Simulation summary

Task: estimate the r2SCAN on HSE06 geometries result for H in an interstitial position adjacent to a N substitutional on P in zinc blende indium monophosphide in #216 (charge 0, spin 1/2, about C3v symmetry, nucleus: H with 1 N at 1.03 Å, part of the defect, 2.32 Å from the atom with the most spin).
Answer: A$_{iso}$(¹H) -25.7 MHz, axial component b of the ¹H hyperfine tensor (with A∥ = a + 2b) 20.6 MHz and N↑ − N↓ in the atom's Voronoi cell 0.199 electrons